r2SCAN run on AlGa3O6 in R3, +2% biaxial strain in the (0001) plane finished: a = 5.037 Å, c-axis length = 13.17 Å, density ρ = 5.719 g/cm^3, avg. NN distance rNN = 1.927 Å, minimum first-shell distance around Al = 1.899 Å, maximum distance from Al to its first-shell neighbors = 1.981 Å